First-principles data

Compound & Symmetry & Method & Result \\
\hline
AuGaSn & F4̄3m, no. 216 & DFT-r2SCAN & density of states N(E) averaged over approximately E_F ± 0.2 eV 0.311 states/eV per atom; mean magnitude of the group velocity on the Fermi surface 11.32 10⁵ m/s; Voigt–Reuss–Hill shear modulus 13.00 GPa; isotropic Young's modulus in the Voigt–Reuss–Hill (VRH) scheme 36.95 GPa; elastic stiffness c11 95.56 GPa; elastic stiffness c12 70.19 GPa \\
NbV2Pd3 & P4/mmm & DFT-r2SCAN & density of states N(E) averaged over approximately E_F ± 0.2 eV 0.866 states/eV per atom; polarization-averaged intraband plasma energy 5.741 eV; Drude ħω_p (ab-plane component) 5.909 eV; bare c-axis plasma frequency ω_p,c 5.389 eV; bulk resistivity × MFP, directional mean 7.161 10⁻¹⁶ Ω m²; (ρλ)_ab 6.748 10⁻¹⁶ Ω m² \\